Compound	System	Theory	Remark	Base-10 logarithm of the defect diffusivity in cm²/s at 100 °C in the +1 charge state	Base-10 logarithm of the defect diffusivity in cm²/s at 200 °C in the +1 charge state	Base-10 logarithm of the defect diffusivity in cm²/s at 300 °C in the +1 charge state	Base-10 logarithm of the defect diffusivity in cm²/s at 400 °C in the +1 charge state
interstitial H in amorphous In-Ga-Zn-O with an In:Ga:Zn atomic ratio of 3:1:1	168-atom sample no. 6	HSE06 + transition-state theory with r2SCAN prefactors	a learned potential made the glass; the activation energy is too high, to judge by measurements	-21.0	-16.9	-14.3	-12.5